DFT results

Formula & Case & Method & Mean Mg charge state from Bader partitioning, positive for electron loss [e] & Mean Hf charge state from Bader partitioning, positive for electron loss [e] & Mean Zr charge state from Bader partitioning, positive for electron loss [e] & Mean O charge state from Bader partitioning, positive for electron loss [e] \\
\hline
polar orthorhombic (Pca21) Hf0.5Zr0.5O2 with Mg on 3.12% of the cation sites and compensating vacancies on 1.56% of the O sites & (001) film at +3% biaxial strain, one quasi-random Zr16Hf15MgO63 cell & r2SCAN+rVV10 & 1.76 & 2.73 & 2.69 & -1.36 \\